DFT results

Formula & Symmetry & Case & Method & Change in cell volume [%] \\
\hline
Ti2CO2 & I-4m2 & at 3 GPa & PBEsol & -5.830 \\
Ge4Si5C3 & No. 156 & under an applied pressure of 6 GPa & r2SCAN+D3(BJ) & -5.310 \\